- AlNb₂AsS₄ (P3̄m1): PET-OMat-S (machine-learned potential) heat of formation -0.7 eV atom⁻¹